DFT results

A (100)-oriented surface of intermetallic MgZn$_{2}$Al$_{2}$ (I4/mmm, #139) (d$_{slab}$ = 9.7 Å) was studied in LDA (remark: doubtful: it includes the strain energy of another functional's geometry), where its γ$_{surf}$ equals 1.15 J/m².

A (100)-oriented surface of intermetallic Ti$_{2}$NbZn (I4/mmm, #139) (d$_{slab}$ = 5.9 Å) was studied in PBEsol, where its γ$_{surf}$ equals 2.08 J/m².

Within r²SCAN, the (111) surface of PuRh3 (Pm-3m) (6.8 Å film) (remark: doubtful) is found to have a γ$_{surf}$ of 1.86 J/m².

A (10-10)-oriented surface of intermetallic TaRu$_{5}$ (P-62m, #189) (d$_{slab}$ = 4.1 Å) was studied in PBEsol, where its γ$_{surf}$ equals 3.27 J/m².